Simulation summary

exit-channel complex of the gas-phase Al(CH3)2Cl + BBr3 → Al(CH3)BrCl + BBr2CH3 ligand exchange, spin-zero state by ωB97X-D3(BJ) → Al-C distance (bond that the reaction breaks) 3.83 Å, Al-C Mayer bond order (bond that the reaction breaks) 0.00, B-Br distance (bond that the reaction breaks) 2.15 Å, B-Br Mayer bond order (bond that the reaction breaks) 0.74, Al-Br distance (bond that the reaction forms) 2.42 Å, Al-Br Mayer bond order (bond that the reaction forms) 0.70
the transition state of the gas-phase protolysis Al(CH3)2Cl + (CH3)2NNH2 → Al(CH3N(CH3)NH)(CH3)Cl + CH4, singlet path by ωB97X-D3(BJ) → Al-C distance (breaking bond) 2.14 Å, Al-C Mayer bond order (breaking bond) 0.62, H-N distance (breaking bond) 1.35 Å, H-N Mayer bond order (breaking bond) 0.35, Al-N distance (forming bond) 1.90 Å, Al-N Mayer bond order (forming bond) 0.73
the transition state of the gas-phase ligand exchange MoH2(EtCp)2 + AlH3 → MoH3(EtCp) + AlH2(EtCp), singlet path, step 1 of 2 by ωB97X-D3(BJ) → Al-C distance (bond that the reaction forms) 2.30 Å, Al-C Mayer bond order (bond that the reaction forms) 0.48